Calculated properties

transition-state theory on HSE06-D3(BJ)//r2SCAN+rVV10 predicts that the reaction O-H* + O-Al(iBu)2* → (O)2Al(iBu)* + isobutane (later ligand exchange; following O-H* + Al(iBu)3 → O-Al(iBu)2* + isobutane; the grafted Al is bonded to one O and one OH of the surface) on hydroxylated α-Al₂O₃(0001) (15.3 bridging OH nm⁻²) (1.37 nm² supercell) (remark: r2SCAN+rVV10 missed its lab check on barriers) has a common logarithm of the barrier-crossing rate coefficient in s⁻¹ at 100 °C of 3.0, a common logarithm of the barrier-crossing rate coefficient in s⁻¹ at 200 °C of 5.2, a common logarithm of the barrier-crossing rate coefficient in s⁻¹ at 300 °C of 6.6 and a common logarithm of the barrier-crossing rate coefficient in s⁻¹ at 400 °C of 7.6.